Simulation summary

With DFT (r2SCAN), we obtain for an O atom (bonded to 1 In, 1 Ga and 1 Zn; 3.97 Å from the defect) at an O vacancy holding one H (charge +1; as H on metal; the missing O was bonded to 2 In and 1 Zn; nearest metals Zn at 2.1 Å, In at 2.1 Å, In at 2.1 Å, Ga at 3.0 Å and Zn at 3.5 Å) in a-InGaZnO₄ obtained at a quenching rate of 3 K ps⁻¹ (remark: such values missed their lab check; a learned potential made the glass) a quadrupole coupling C_Q of ¹⁷O of 4.31 MHz and a field-gradient asymmetry η of 0.53.
Calculations on an O atom (bonded to 2 In and 2 Zn; 3.35 Å from the defect) at interstitial H (charge -1; as a hydroxyl; nearest metals In at 2.6 Å, Zn at 2.6 Å, In at 2.6 Å, Zn at 2.7 Å and In at 2.9 Å) in amorphous indium-zinc oxide (1:1 In:Zn) with LAK on r²SCAN geometries (remark: such values missed their lab check; a learned potential made the glass; it may ionize in a larger cell; metals trap two of the electrons, and in HSE06 such forms are almost never as stable as charge +1; the sign means little, as η is near 1) yield a quadrupole coupling C_Q of ¹⁷O of -1.16 MHz.
With DFT (r2SCAN), we obtain for an O atom (neighbours Ga at 1.88 Å (which has 5 O), In at 2.15 Å (6 O), In at 2.18 Å (5 O); 3.52 Å from the defect) at interstitial H (charge -1; as H on metal; nearest metals Zn at 1.8 Å, In at 1.9 Å, Zn at 2.5 Å, In at 2.7 Å and Ga at 3.3 Å) in amorphous In-Ga-Zn oxide (In:Ga:Zn = 3:1:2) (remark: such values missed their lab check; a learned potential made the glass; usually not the lowest form at this charge; includes a lasting rearrangement of the glass) a quadrupole coupling C_Q of ¹⁷O of 4.40 MHz and a field-gradient asymmetry η of 0.77.
With HSE06 on r²SCAN geometries, we obtain for an O atom (bonded to 2 In, 1 Ga and 1 Zn at 1.86 to 2.46 Å) in amorphous indium gallium zinc oxide with an atomic ratio of In:Ga:Zn = 2:1:1 (defect-free, quenched sample 7) (remark: such values missed their lab check; a learned potential made the glass) a quadrupole coupling C_Q of ¹⁷O of -4.70 MHz.
With HSE06 on r²SCAN geometries, we obtain for an O atom (bonded to 4 Zn at 1.92 to 2.03 Å) in amorphous indium gallium zinc oxide with an atomic ratio of In:Ga:Zn = 1:1:4 (defect-free, quenched sample 1) (remark: such values missed their lab check; a learned potential made the glass) a quadrupole coupling C_Q of ¹⁷O of -2.21 MHz.
With LAK on r²SCAN geometries, we obtain for an O atom (bonded to 1 Ga and 2 Zn; 3.09 Å from the defect) at interstitial H (charge -1; as H on metal; nearest metals Zn at 1.6 Å, In at 1.9 Å, In at 3.0 Å, Zn at 3.3 Å and Zn at 3.3 Å) in amorphous indium gallium zinc oxide with an atomic ratio of In:Ga:Zn = 2:2:1 (remark: such values missed their lab check; a learned potential made the glass; usually not the lowest form at this charge; includes a lasting rearrangement of the glass) a quadrupole coupling C_Q of ¹⁷O of 3.47 MHz.
Calculations on an O atom (bonded to 3 Ga; 3.75 Å from the defect) at an O vacancy (charge +2; the missing O was bonded to 2 Ga; nearest metals Ga at 2.4 Å, Ga at 2.7 Å, Ga at 3.0 Å, Ga at 3.3 Å and Ga at 3.5 Å) in a-Ga₂O₃ with LAK on r²SCAN geometries (remark: such values missed their lab check; a learned potential made the glass) yield a quadrupole coupling C_Q of ¹⁷O of 4.61 MHz.
Calculations on an O atom (bonded to 1 Ga and 3 Zn at 1.87 to 2.12 Å) in amorphous Ga-Zn oxide (Ga:Zn = 1:1) (defect-free, quenched sample 1) with LAK on r²SCAN geometries (remark: such values missed their lab check; a learned potential made the glass) yield a quadrupole coupling C_Q of ¹⁷O of 2.11 MHz.
Calculations on an O atom (bonded to 1 In, 1 Ga and 1 Zn at 1.82 to 2.03 Å) in amorphous indium gallium zinc oxide with an atomic ratio of In:Ga:Zn = 1:3:2 (defect-free, quenched sample 1) with DFT (r2SCAN) (remark: such values missed their lab check; a learned potential made the glass) yield a quadrupole coupling C_Q of ¹⁷O of 5.43 MHz and a field-gradient asymmetry η of 0.16.
With HSE06 on r²SCAN geometries, we obtain for an O atom (neighbours Ga at 1.82 Å (which has 4 O), Ga at 1.89 Å (4 O), Zn at 2.01 Å (5 O); 3.13 Å from the defect) at an O vacancy holding one H (charge +1; as H on metal; the missing O was bonded to 3 Ga; nearest metals Ga at 1.8 Å, Ga at 2.3 Å, Ga at 2.8 Å, Ga at 3.0 Å and Ga at 3.1 Å) in amorphous indium gallium zinc oxide with an atomic ratio of In:Ga:Zn = 1:4:1 (remark: such values missed their lab check; a learned potential made the glass; the sign means little, as η is near 1) a quadrupole coupling C_Q of ¹⁷O of -5.05 MHz and a field-gradient asymmetry η of 0.94.
With DFT (r2SCAN), we obtain for an O atom (bonded to 2 In, 1 Ga and 1 Zn; 3.83 Å from the defect) at an O vacancy holding one H (charge -1; as H on metal; the missing O was bonded to 2 In and 1 Ga; nearest metals Ga at 1.6 Å, In at 1.9 Å, In at 2.3 Å, In at 3.2 Å and Zn at 3.3 Å) in amorphous indium gallium zinc oxide with an atomic ratio of In:Ga:Zn = 1:2:1 (remark: such values missed their lab check; a learned potential made the glass; metals trap two of the electrons, and in HSE06 such forms are almost never as stable as charge +1) a quadrupole coupling C_Q of ¹⁷O of -3.66 MHz and a field-gradient asymmetry η of 0.77.
With HSE06 on r²SCAN geometries, we obtain for an O atom (bonded to 2 Ga and 1 Zn; 2.46 Å from the defect) at an O vacancy holding one H (charge -1; as H on metal; the missing O was bonded to 1 Ga and 3 Zn; nearest metals Zn at 1.5 Å, Zn at 1.6 Å, Zn at 1.8 Å, Zn at 2.0 Å and Zn at 3.3 Å) in amorphous gallium-zinc oxide (1:2 Ga:Zn) (remark: such values missed their lab check; a learned potential made the glass; metals trap two of the electrons, and in HSE06 such forms are almost never as stable as charge +1) a quadrupole coupling C_Q of ¹⁷O of -4.74 MHz.